Computed values

m-HfO2, C_O-V_O, charge -1, spin 1/2, on the O site with 4 Hf at a mean 2.20 Å and the O site with 3 Hf at a mean 2.08 Å, about C1 symmetry, nucleus: Hf with 6 O at 2.09 to 2.29 Å and 1 C at 2.17 Å, 6.12 Å from the atom with the most spin | r2SCAN on HSE06 geometries (remark: hardly checked against measurements for such a metal; the orbital term is left out, and may be large; the isotropic part lacks core polarization) | ¹⁷⁷Hf Fermi contact hyperfine interaction: 29.3 MHz | axial part (A∥ − A_iso)/2 of the ¹⁷⁷Hf hyperfine tensor: 1.37 MHz